Computed values

compound & space group & system & functional & expansion normal to the fault [Å] & step in an electron's potential energy across the fault (going towards the cation face) [eV] \\
\hline
SiC & F-43m & extrinsic stacking fault on (111) & r2SCAN & 0.015 & 0.253 \\